Simulation summary

## RbCu2O2 (space group Cmcm)
DFT (r2SCAN) results
formation energy: -0.92 eV/atom

## Ni6Co2MgCa3 (space group Pm, monoclinic)
DFT (r2SCAN) results
formation energy: -0.07 eV/atom

## NbNiSe3 (space group C2/m, monoclinic)
DFT (LDA) results
formation energy: -0.64 eV/atom

## HoTi2B6 (space group P6/mmm)
DFT-PBE results
formation energy: -0.90 eV/atom

## Mn3Li2Rb3O8 (space group P2, monoclinic)
r2SCAN+U results
formation energy: -1.76 eV/atom

## TaNSe (space group P213, cubic)
DFT (r2SCAN) results
formation energy: -0.95 eV/atom

## IrCoSr (space group Imma, orthorhombic)
DFT (r2SCAN) results
formation energy: -0.05 eV/atom

## MnAsF8 (space group C2, monoclinic)
r2SCAN+U results
formation energy: -2.38 eV/atom